DFT results

Task: estimate the r2SCAN, of the electrons alone result for 2H-tungsten(IV) telluride (space group P6$_{3}$/mmc).
Answer: Δn 1.336 and n 3.801

Q: What does DFT-r2SCAN give for KIrSnH$_{6}$ (potassium iridium tin hydride) (space group R3m)?
A: The crystal density is 4.88 g cm⁻³ and the cohesive energy of the solid is 2.98 eV per atom.

Q: What does rev-vdW-DF2 give for Hg$_{3}$HfCl$_{6}$ (mercury hafnium chloride) (space group P-1)?
A: The crystal density is 6.14 g cm⁻³.

Q: What does DFT-r2SCAN give for CdHfF6 (space group R-3)?
A: The computed direct band gap is 6.90 eV.